DFT results

[GGA-PBE] La2Ag4MgCd (P4/mmm): DOS near E_F (about ±0.2 eV) = 0.969 states/eV per atom
[r²SCAN] TiRu3O8 (Immm), +0.8% biaxial strain in the (001) plane: lattice constant a = 6.057 Å, unit-cell parameter b = 6.516 Å, c-axis length = 6.465 Å, mass per unit volume = 6.236 g/cm^3, ⟨d_NN⟩ = 1.948 Å, shortest O nearest-neighbour distance = 1.922 Å
[GGA-PBEsol] α-Mg3Bi2: volume per atom = 28.2 Å3/atom
[GGA-PBEsol] Zr2NiZnGe2 (Immm), -0.8% biaxial strain in the (010) plane: lattice constant a = 3.683 Å, unit-cell parameter b = 3.854 Å, c-axis length = 13.43 Å, mass per unit volume = 7.874 g/cm^3, ⟨d_NN⟩ = 2.588 Å, shortest Ni nearest-neighbour distance = 2.502 Å
[GGA-PBEsol] Ag2NiSn (Pmn21), -1.6% biaxial strain in the (010) plane: volume per atom = 16.0 Å3/atom
[GGA-PBEsol] HfMoTi2O8 (Cmmm): total magnetic moment per atom = 0.17 μ_B/atom
[PET-OMat-S (machine-learned potential)] Sn5S2Se2Te (R-3m): volume per atom = 27.5 Å3/atom
[GGA-PBE] 21R-SiC (R3m), +4.5% uniaxial strain along [1-100]: hole effective mass (harmonic mean over directions) = 0.569 m_e [lab value: unstrained SiC (6H, P63mc): hole mass = 1 m_e (single overall value)]
[rev-vdW-DF2] VSnSe4 (P-3m1): theoretical band-gap energy = 0.00 eV
[GGA-PBE] Na2Bi2S3Se (Imm2): first-shell Na bond distance (max.) = 3.176 Å
[PET-OMat-S (machine-learned potential)] RuCo2Si6 (P-3m1): B_0 = 153 GPa
[GGA-PBE] ZrHfO4 (P4/mmm): volume per atom = 11.1 Å3/atom